First-principles data

* Sn$_5$Ge$_3$Si$_4$ (Pm), In$_{Sn}$ defect (site 5 of 5), 1 in 10: r²SCAN+rVV10+SOC (remark: doubtful: it includes the strain energy of another functional's geometry) substitution energy 0.1 eV